{"formula": "ligand dissociation step (cyclo[C(CH₂)CHCHCHCH])Ir(CHD)(ad) → cyclo[C(CH₂)CHCHCHCH](ad) + Ir(CHD)(ad) on the (111) facet of Ir", "case": "chd: 1,3-cyclohexadiene", "xc": "rev-vdW-DF2", "length of the breaking Ir-C bond in the transition state [Å]": 2.64, "magnitude of the imaginary frequency at the transition state in the rigid-slab approximation [cm^-1]": 185, "transition-state net Bader charge of the adsorbate [e]": 0.07, "ZPVE correction to the forward barrier height [eV]": -0.06}